First-principles data

r²SCAN predicts that Mo<sub>3</sub>Si<sub>5</sub>C<sub>8</sub> [P3m1] (+1.5% biaxial strain parallel to (0001), zero out-of-plane strain) has a nearest-neighbor distance averaged over all atoms of 1.938 angstrom, a shortest Si–X distance (X in the first shell) of 1.899 angstrom and a d<sub>max</sub> from Si to its first coordination shell of 1.963 angstrom.
GGA-PBEsol gives sinoite (disilicon dinitride oxide) (-3.6% biaxial strain parallel to (010), zero out-of-plane strain) a softest optical mode frequency at q = 0 (negative if unstable) of 203.6 cm^-1.
SevenNet-0+D3(BJ) (machine-learned potential) gives TlNaF<sub>2</sub> [R-3m] (in the unit cell of KNaF<sub>2</sub>) (remark: without LO-TO splitting) a highest phonon wavenumber at q = 0 (without LO–TO splitting) of 279 cm^-1.
GGA-PBE gives 8H-silicon carbide (ε_[11-20] = +0.75%, uniaxial) a directional harmonic mean hole mass ⟨1/m<sub>h</sub>*⟩⁻¹ of 0.643 m_0, an E<sub>strained</sub> − E<sub>unstrained</sub> of 0.827 meV/atom and a σ<sub>uniaxial</sub> (tensile > 0) of 3.352 GPa. In experiments on unstrained SiC (4H, P63mc), the hole mass is 1 m_e (density-of-states).
DFT-LDA predicts that CdZnSnO4 [Imma] has an average volume per atom of 12.5 A^3/atom.
PET-OMat-S+D3(BJ) (machine-learned potential) predicts that InGaAlN<sub>3</sub> [Cm] (biaxial ε<sub>∥</sub> = -1.5%, (001) plane) has an E<sub>strained</sub> − E<sub>unstrained</sub> of 5.201 meV/atom and a mean in-plane stress σ<sub>∥</sub> (positive = tensile) of -4.497 GPa.
MACE-MPA-0 (machine-learned potential) gives MgZn<sub>2</sub>O<sub>3</sub> [C2] (ordering with C2 symmetry, 56% of pairs unlike) an average volume per atom of 12.3 A^3/atom.
r²SCAN+rVV10 predicts that SbBN<sub>2</sub> [Cmm2] has an average volume per atom of 12.3 A^3/atom.
GGA-PBE predicts that TaSi<sub>7</sub>C<sub>8</sub> [R3m] (remark: doubtful) has a DOS within ~0.4 eV of E<sub>F</sub> of 0.170 states/eV per atom.
GGA-PBEsol gives Sr5Si3 [I4/mcm] (+1.5% biaxial strain in the (001) plane) (remark: doubtful) a DOS within ~0.4 eV of E<sub>F</sub> of 0.500 states/eV per atom.
GGA-PBEsol gives Ba2ZrSnO6 [P4/mmm] an electron effective mass of 0.31 m_0.
PET-OMat-S (machine-learned potential) gives W<sub>6</sub>PtAg [Pm-3] a VRH shear modulus G of 50.56 GPa, a Young's modulus (Voigt–Reuss–Hill average) of 142.4 GPa, an elastic stiffness coefficient c<sub>11</sub> of 484.9 GPa, an elastic stiffness coefficient c<sub>12</sub> of 145.2 GPa and an elastic stiffness coefficient c<sub>44</sub> of 15.28 GPa.
GGA-PBEsol gives HfNF [F-43m] an a of 5.102 angstrom, a ρ of 10.58 g/cm3 and a nearest-neighbor distance averaged over all atoms of 2.209 angstrom.
GGA-PBEsol gives barium aluminum tantalate (Ba<sub>2</sub>AlTaO<sub>6</sub>) [P4/mmm] a VRH shear modulus G of 114.8 GPa, a Young's modulus (Voigt–Reuss–Hill average) of 281.9 GPa, a Poisson's ratio from the Hill-averaged bulk and shear moduli of 0.228, a polycrystalline longitudinal sound velocity of 6.563 km/s and a S-wave velocity of the polycrystalline material of 3.896 km/s.
GGA-PBE predicts that Rb<sub>6</sub>BiAs [P4/mmm] has an a of 6.269 angstrom, a c-axis length of 8.952 angstrom, a ρ of 3.760 g/cm3, a nearest-neighbor distance averaged over all atoms of 3.825 angstrom, a shortest Rb–X distance (X in the first shell) of 3.797 angstrom and a d<sub>max</sub> from Rb to its first coordination shell of 4.665 angstrom.
PET-OMat-S (machine-learned potential) predicts that Fe<sub>3</sub>CoB<sub>4</sub> [Pm] has an average volume per atom of 7.9 A^3/atom.
PBE+rVV10L predicts that aluminum (Al) has a computed bandgap of 0.00 eV. In experiments on it, the band gap is 0 eV (a metal, no gap).
PW91 predicts that Mo<sub>3</sub>Ni [Pm-3m] has an elastic stiffness coefficient c<sub>44</sub> of 133.6 GPa, a Poisson's ratio from the Hill-averaged bulk and shear moduli of 0.352, a polycrystalline longitudinal sound velocity of 5.893 km/s, a S-wave velocity of the polycrystalline material of 2.815 km/s and a Debye temperature from elastic constants of 386.6 K.
optB88-vdW predicts that TiIr<sub>2</sub>PtSi<sub>4</sub> [Pm] (ε_[010] = -3%, uniaxial) has a DOS within ~0.2 eV of E<sub>F</sub> of 0.473 states/eV per atom.
AM05+SOC gives Ti<sub>3</sub>AlC [Pm-3m] a computed bandgap of 0.00 eV.
r²SCAN predicts that PbZnTe<sub>2</sub> [R-3m] (pressure: 3 GPa) has an average volume per atom of 27.3 A^3/atom.
DFT-LDA predicts that Ga3Al3N2P4 [Cm] (+1.6% biaxial strain in the (010) plane) has an a of 13.55 angstrom, a unit cell dimension b of 3.566 angstrom, a c-axis length of 8.755 angstrom, a ρ of 3.614 g/cm3, a nearest-neighbor distance averaged over all atoms of 2.110 angstrom and a shortest P–X distance (X in the first shell) of 2.260 angstrom.
GGA-PBEsol predicts that KYSn2O6 [Amm2] has an electron effective mass of 0.22 m_0.
r²SCAN predicts that Cd<sub>2</sub>ZnS<sub>3</sub> [I-4m2] (+3% [100] uniaxial strain, lateral dimensions fixed) has a directional harmonic mean hole mass ⟨1/m<sub>h</sub>*⟩⁻¹ of 0.388 m_0, an E<sub>strained</sub> − E<sub>unstrained</sub> of 5.846 meV/atom and a σ<sub>uniaxial</sub> (tensile > 0) of 2.881 GPa.